- Hf2WAg (P4/mmm): HISS cell volume per atom 19.3 Å³/atom
- Zn3SrS4 (P4/mmm, tetragonal): LC-ωPBE theoretical VBM–CBM gap 5.42 eV
- ordered Ga0.25Al0.75As0.25Sb0.75 (Amm2, orthorhombic), 4 GPa: N12 (remark: doubtful: the gap is so narrow that the bands may be crossed or inverted) theoretical VBM–CBM gap 0.05 eV
- MgSrSi (P42/mmc, tetragonal): LDA D(E) averaged from about 0.2 eV below to about 0.2 eV above EF 0.252 states/eV per atom
- LiNaTeO4 (I-4, tetragonal), uniaxial [110] strain of +2.4%, laterally clamped: G0W0+BSE binding energy of the lowest Q = 0 exciton 2.710 eV, energy of the lowest optically active exciton 5.338 eV, index of refraction n at a wavelength of 589 nm accounting for electron-hole attraction 1.576
- Re3N (P-6m2): r2SCAN D(E) averaged from about 0.4 eV below to about 0.4 eV above EF 0.415 states/eV per atom
- AlAuNi2 (P4/mmm, tetragonal), lattice fixed to that of Ni2AuGa: PBEsol net magnetization 0.00 Bohr magnetons per atom
- FrCu3S2 (P-3m1): PET-MAD-S 1.6 (machine-learned potential) (remark: doubtful: it relaxed to a cell whose proportions differ from the given one's by over 8%) ΔHf -0.58 eV/atom
- Ga2Ag3Ca (Cmmm, orthorhombic): r2SCAN (remark: without LO-TO splitting) highest optical phonon frequency at Γ 223 cm⁻¹
- NiPdB2 (Pmn21, orthorhombic): r2SCAN cell volume per atom 9.2 Å³/atom
- Mg4CsPAs2 (P4/mmm, tetragonal), under biaxial strain of +2% in the (100) plane: DD-PBE0 theoretical VBM–CBM gap 2.22 eV
- MoN (Pnma, orthorhombic): HSE06 D(E) averaged from about 0.4 eV below to about 0.4 eV above EF 0.279 states/eV per atom
- SnAuNiPd (I-4m2, tetragonal): PBEsol Debye temperature ΘD from the average sound velocity 178.0 K
- 3R-TaS2 (R3m), -1% biaxial strain in the (0001) plane: rev-vdW-DF2 lowest Γ-point phonon frequency excluding acoustic modes (imaginary reported as negative) 231.3 cm⁻¹
- HfPt2O6 (P-31m): MACE-MPA-0+D3(BJ) (machine-learned potential) cell volume per atom 11.6 Å³/atom
- SnV (I4/mmm, tetragonal): PBEsol product of resistivity and electron mean free path in the ab plane 10.49 10⁻¹⁶ Ω m², c-axis resistivity scaling figure of merit (ρ0λ) 56.91 10⁻¹⁶ Ω m², relative energy E_rel (reference: P6/mmm structure) 16.90 meV/atom